DFT results

CH2CHCCH(ads) → CHCHCCH(ads) + H(ads) on the Ru(10-15) surface
functional: harmonic transition-state theory on rev-vdW-DF2
remark: this method missed its lab check on barriers
log10 of the forward rate coefficient in s⁻¹ at 200 °C: 9.1
log10 of the forward rate coefficient in s⁻¹ at 300 °C: 9.7
log10 of the forward rate coefficient in s⁻¹ at 400 °C: 10.2
log10 kb (s⁻¹ per site, unit coverages) at 300 °C: 6.9
log10 of the reactive sticking coefficient at 300 °C: 0.0

the reaction Mo((CH3)3CN)2* → Mo((CH3)3CN)* + (CH3)3CN* on Mo(321)
functional: harmonic transition-state theory on rev-vdW-DF2
remark: this method missed its lab check on barriers
log10 of the forward rate coefficient in s⁻¹ at 200 °C: 6.4
log10 of the forward rate coefficient in s⁻¹ at 300 °C: 7.6
log10 of the forward rate coefficient in s⁻¹ at 400 °C: 8.4
log10 kb (s⁻¹ per site, unit coverages) at 300 °C: 6.3

fragmentation of an adsorbed star-shaped C4 cluster into adsorbed CCC and a carbon adatom on rhodium (111), star-C4: three bare carbon atoms around a fourth
functional: harmonic transition-state theory on RPBE//rev-vdW-DF2
log10 of the forward rate coefficient in s⁻¹ at 200 °C: 6.3
log10 of the forward rate coefficient in s⁻¹ at 300 °C: 7.5
log10 of the forward rate coefficient in s⁻¹ at 400 °C: 8.4
log10 kb (s⁻¹ per site, unit coverages) at 300 °C: 1.6

CCHCH2CHCCHCH2CO* + O* → CCHCH2CHCCCH2CO* + OH* on Ir(111)
functional: harmonic transition-state theory on rev-vdW-DF2
remark: this method missed its lab check on barriers; the barrier may be too low, as DFT didn't follow the whole path
log₁₀(k1/s⁻¹), forward step, per site with θ = 1 for each adsorbed reactant, T = 200 °C: 0.6
log₁₀(k1/s⁻¹), forward step, per site with θ = 1 for each adsorbed reactant, T = 300 °C: 2.9
log₁₀(k1/s⁻¹), forward step, per site with θ = 1 for each adsorbed reactant, T = 400 °C: 4.6
log10 kb (s⁻¹ per site, unit coverages) at 300 °C: 3.6